1. orthorhombic GaO2H(100)/cubic Mg2Ge(111) interface: r2SCAN+rVV10 with HSE06 band edges band offset VBM(GaO2H) − VBM(Mg2Ge) -5.53 eV, band offset CBM(GaO2H) − CBM(Mg2Ge) -0.431 eV
2. cubic CdTe(110)/orthorhombic perovskite BaTiO3(010) interface: r2SCAN+rVV10 with HSE06 band edges band offset VBM(CdTe) − VBM(BaTiO3) 2.03 eV, band offset CBM(CdTe) − CBM(BaTiO3) -0.192 eV
3. cubic GeTe(110)/t-HfO2(100) interface: r2SCAN+rVV10 with HSE06 band edges band offset VBM(GeTe) − VBM(HfO2) 4.03 eV, band offset CBM(GeTe) − CBM(HfO2) -1.99 eV
4. Pnma GeSe(100) on Cmc21 Si2N2O(110): r2SCAN+rVV10 with HSE06 band edges band offset VBM(GeSe) − VBM(Si2N2O) 2.24 eV, band offset CBM(GeSe) − CBM(Si2N2O) -3.08 eV
5. rhombohedral MgCN2(01-12)/orthorhombic CaH2(100) interface: r2SCAN+rVV10 with HSE06 band edges band offset VBM(MgCN2) − VBM(CaH2) -0.399 eV, band offset CBM(MgCN2) − CBM(CaH2) 0.498 eV
6. cubic TiPtSn(110)/cubic Cu3VS4(110) interface: r2SCAN+rVV10 with HSE06 band edges band offset VBM(TiPtSn) − VBM(Cu3VS4) 0.724 eV, band offset CBM(TiPtSn) − CBM(Cu3VS4) -0.0719 eV
7. rhombohedral RbNdS2(10-11)/tetragonal Ga2Te5(101) interface, coincidence cell 2: r2SCAN+rVV10 with HSE06 band edges (remark: 4f levels left out) band offset VBM(RbNdS2) − VBM(Ga2Te5) -1.03 eV, band offset CBM(RbNdS2) − CBM(Ga2Te5) 0.548 eV
8. orthorhombic BaCO3(001)/cubic ZrO2(111) interface: r2SCAN+rVV10 with HSE06 band edges band offset VBM(BaCO3) − VBM(ZrO2) 1.69 eV, band offset CBM(BaCO3) − CBM(ZrO2) 2.96 eV
9. orthorhombic SrBi2Ta2O9(100)/cubic Cu3TaSe4(100) interface: r2SCAN+rVV10 with HSE06 band edges band offset VBM(SrBi2Ta2O9) − VBM(Cu3TaSe4) -1.55 eV, band offset CBM(SrBi2Ta2O9) − CBM(Cu3TaSe4) -0.208 eV
10. matlockite-type CaHBr(001)/cubic K2Pt(110) interface, coincidence cell 2: r2SCAN+rVV10 with HSE06 band edges band offset VBM(CaHBr) − VBM(K2Pt) -3.59 eV, band offset CBM(CaHBr) − CBM(K2Pt) -0.260 eV
11. L-Mg2NF(001)/cubic ZrOS(100) interface: r2SCAN+rVV10 with HSE06 band edges band offset VBM(Mg2NF) − VBM(ZrOS) -0.350 eV, band offset CBM(Mg2NF) − CBM(ZrOS) -0.160 eV
12. R-3m CaCN2(11-20) on F-43m GaAs(110): r2SCAN+rVV10 with HSE06 band edges band offset VBM(CaCN2) − VBM(GaAs) -1.98 eV, band offset CBM(CaCN2) − CBM(GaAs) 1.57 eV